Computed values

Task: estimate the r2SCAN+rVV10 result for the reaction O-H* + O-SiH2(NHtBu)* → (O)2SiH2* + tBuNH2 (later ligand exchange; following O-H* + SiH2(NHtBu)2 → O-SiH2(NHtBu)* + tBuNH2; the grafted Si is bonded to one O of the surface) on OH-terminated amorphous SiO₂ (4.1 OH/nm²) (1.45 nm² supercell) (remark: may be largely strain; one patch of a glass that a learned potential made).
Answer: length of the new Si-O bond in the product 1.66 Å